Calculated properties

According to scalar-relativistic r2SCAN, a pair of neutral Li and K atoms in vacuum (lowest-energy electronic solution found) has an energy of the HOMO with the atoms 1.2 Å apart of -3.45 eV, an energy of the HOMO with the atoms 1.3 Å apart of -3.41 eV, an energy of the HOMO with the atoms 1.4 Å apart of -3.38 eV, an energy of the HOMO with the atoms 1.5 Å apart of -3.35 eV, an energy of the HOMO with the atoms 1.6 Å apart of -3.33 eV and an energy of the HOMO with the atoms 1.8 Å apart of -3.27 eV.